Calculated properties

Zr5AlPb3 intermetallic (P6_3/mcm) was studied in r2SCAN, where its bulk modulus equals 106 GPa.
Hf4RuCu intermetallic (P4/mmm) was studied in r2SCAN, where its bulk modulus equals 141 GPa.
ThRu2B2 (thorium ruthenium boride) (Fddd) was studied in r2SCAN, where its bulk modulus equals 202 GPa.
NbSiSb (P4/nmm) was studied in PBEsol, where its bulk modulus equals 148 GPa.